Q: What does rev-vdW-DF2 give for orthorhombic OsCl4 [#65] (-1% biaxial strain in the (001) plane)?
A: The total magnetic moment per atom is 0.00 μB/atom.

Q: What does DFT (PBEsol) give for rhombohedral YSc2Ga2N5 [#160]?
A: The ΔEf is -1.22 eV/atom.

Q: What does DFT (r2SCAN) give for rhombohedral K5HF4 [#166]?
A: The ΔEf is -2.41 eV/atom.

Q: What does optB88-vdW give for CsB3S5 [P1]?
A: The calculated smallest direct gap is 2.538 eV.

Q: What does SevenNet-l3i5 (machine-learned potential) give for Ir7Ge [Fm-3m]?
A: The softest optical mode frequency at q = 0 (negative if unstable) is -30.96 1/cm.

Q: What does DFT (LDA) give for tetragonal AgAlSiTe4 [#82] (+1.6% uniaxial strain along [001])?
A: The hole effective mass mh* harmonically averaged over directions is 0.285 m_e.

Task: estimate the TM result for tetragonal Fe3Ir [#123] (+2.4% biaxial strain in the (001) plane).
Answer: density of states within about 0.2 eV of the Fermi energy 0.601 states/eV per atom, average vF 3.560 10⁵ m/s, degree of spin polarisation around EF -12.39 %, maximum site-projected spin moment 2.777 μB, strain-induced change in total energy 12.11 meV per atom and mean in-plane normal stress in the tension-positive convention 6.907 GPa

Task: estimate the DFT (PBEsol) result for trigonal ZrTaNb [#156] (-3.6% biaxial strain in the (0001) plane).
Answer: 589 nm reflectivity 61.49 %, optical extinction coefficient at a wavelength of 589 nm 3.688, 193 nm refractive index 1.013 and optical extinction coefficient at a wavelength of 193 nm 2.922